First-principles data

Within r2SCAN, the (011) surface of ReW$_2$Ti [Immm, No. 71] is found to have a surface energy γ of 3.56 J m-2.
Within r2SCAN, the (01$\bar{1}$5) surface of Re$_2$C [R3m, No. 160] is found to have a surface energy γ of 3.41 J m-2.